DFT results

At the DFT (r2SCAN) level, a defect pair of a Si-site vacancy and F in an interstitial position (V_Si–F_i) in 4H-silicon carbide (4H host, defect of charge -3 at the Si site having 4 C atoms between 1.88 and 1.89 Å away) shows a Bader charge of C (one atom 1.4 Å from the defect's centre) of -1.49 e, a Bader charge of C (mean over 2 atoms 2.5 Å from the defect's centre) of -2.62 e, a Bader charge of C (one atom 2.6 Å from the defect's centre) of -2.62 e, a Bader charge of Si (mean over 2 atoms 2.6 Å from the defect's centre) of 2.74 e, a Bader charge of Si (one atom 2.7 Å from the defect's centre) of 2.72 e and a Bader charge of C (one atom 3.1 Å from the defect's centre) of -2.71 e.